{"formula": "CoRu", "sg": "Pm-3m, cubic", "xc": "PET-OMat-S (machine-learned potential)", "remark": "doubtful: the cell is unstable against strain in DFT", "elastic constant C11 [GPa]": 175.2, "elastic constant C12 [GPa]": 239.6, "elastic constant C44 [GPa]": 148.2}